Computed values

exchange reaction TaH2Cl3(g) + AlH3(g) → TaH3Cl2(g) + AlH2Cl(g) by ωB97X-D3(BJ) => new Ta–H bond length in the first product 1.73 Å, Mayer's bond order for the new tantalum-hydrogen bond in the first-listed product 0.95, Hirshfeld charge of Ta in the first product 0.52 e, new Al–Cl bond length in the second product 2.10 Å, second-product Mayer bond order for the newly created Al–Cl bond 1.18, Hirshfeld (stockholder) charge on the second product's Al atom 0.52 e